DFT results

| Formula | Space group | Theory | Shear modulus of elasticity [GPa] | Modulus of elasticity [GPa] | ν | D_calc [g/cm^3] | Bulk modulus −V(∂P/∂V) [GPa] | AU |
|---|---|---|---|---|---|---|---|---|
| Al2PdCa | Cmcm | r²SCAN | 38.6 | 95.4 | 0.24 | 4.17 | 54.8 | 0.83 |
| V2CuTe2O10 | P-1 | r²SCAN | 44.6 | 109 | 0.22 | 5.40 | 58.6 | 1.9 |